compound  space group  functional  softest optical mode frequency at q = 0 (negative if unstable) [1/cm]
tetragonal CdGa₂Se₄  P4̄2m, #111  DFT (r2SCAN)  59.65
tetragonal Co₃ZnAl₂  P4/mmm, #123  hybrid DFT (HSE06)  162.9